{"compound": "CdZrMo2S6", "space_group": "P63/mcm", "method": "r2SCAN", "cell volume per atom [Å³/atom]": 19.2}
{"compound": "Sr₆Sb₂O₁₁", "space_group": "P1", "method": "r2SCAN", "cell volume per atom [Å³/atom]": 16.1}
{"compound": "BaV2As2", "space_group": "I4/mmm", "method": "PBEsol", "cell volume per atom [Å³/atom]": 20.4}
{"compound": "Pt₂Zr₃P₄", "space_group": "P3̄m1", "method": "r2SCAN", "cell volume per atom [Å³/atom]": 17.8}